Simulation summary

The reaction S-S + CH3OH → S-OCH3 + H-S of one molecule with one S-S bond in a-GeS2 (at one 2.06 Å bond picked for a low transition state, with the attacked S bonded to 1 S and 1 Ge, and the leaving S to 1 S and 1 Ge at an angle of 93° to the bond, in the product) was studied in r2SCAN+rVV10 (remark: a learned potential made the glass), where its net atomic charge on the attacked S (Bader) equals 0.23 e, its partial charge (Bader) on the leaving S equals -0.33 e, its partial charge (Bader) on the molecule's O equals -1.08 e and its Bader effective charge of the H atom that undergoes transfer equals 0.02 e.